DFT results

| Crystal | Symmetry | System | Method | First optically allowed excitonic transition energy (using the HSE06 bandgap) [eV] |
|---|---|---|---|---|
| hexagonal LiNbO<sub>2</sub> (lithium niobite) | #194 | gap: HSE06 | the Bethe-Salpeter equation (on r2SCAN's bands, from HSE06's gap) | 2.22 |